DFT results

According to r²SCAN, BaNb5O8 in P4/m has a length of lattice vector a of 6.625 Å and a c-axis length of 4.118 Å.